Compound  System  Functional  Remark  Result
HfO₂ (amorphous)  reaction Hf-O + CH3OH → Hf-OCH3 + H-O of one molecule with one Hf-O bond, at one 2.4 Å bond picked for a low transition state, with the attacked Hf bonded to 6 O, and the leaving O to 4 Hf at angles of 88°, 122° and 132° to the bond, in the product  r²SCAN+rVV10  a learned potential made the glass; other bonds change too; the attacked bond doesn't fully break  attacked-Hf Bader charge 2.64 e; Bader effective charge of the departing O atom -1.39 e; Bader charge of the oxygen from the molecule -1.23 e; net Bader charge on the transferring H 0.66 e
Hf₂Si₂O₅N₂ (amorphous)  reaction Hf-N + NH3 → Hf-NH2 + H-N of one molecule with one Hf-N bond, single representative site, Hf-N length 2.33 Å, attacked Hf coordination 6 O + 1 N, leaving N coordination 1 Si + 3 Hf, angles at N of 90, 101 and 114 deg to the bond, intact molecule beside it  r²SCAN+rVV10  a learned potential made the glass; other bonds change too  attacked-Hf Bader charge 2.67 e; Bader effective charge of the departing N atom -1.94 e; Bader charge of the nitrogen from the molecule -1.24 e; net Bader charge on the transferring H 0.41 e
HfSiO₄ (amorphous)  reaction Hf-O + NH3 → Hf-NH2 + H-O of one molecule with one Hf-O bond, product of attack at the Hf of one HfO7 unit, on a typical 2.16 Å bond whose leaving O was shared by 3 Hf at 90° and 147° to it  r²SCAN+rVV10  a learned potential made the glass; other bonds change too; the attacked bond doesn't fully break  attacked-Hf Bader charge 2.66 e; Bader effective charge of the departing O atom -1.32 e; Bader charge of the nitrogen from the molecule -1.43 e; net Bader charge on the transferring H 0.63 e
HfAl₂O₅ (amorphous)  reaction Hf-O + HF → Hf-F + H-O of one molecule with one Hf-O bond, at one 2.01 Å bond picked for a low transition state, with the attacked Hf bonded to 6 O, and the leaving O to 2 Al and 1 Hf at angles of 107° and 136° to the bond, before the molecule comes  r²SCAN+rVV10  a learned potential made the glass  attacked-Hf Bader charge 2.62 e; Bader effective charge of the departing O atom -1.51 e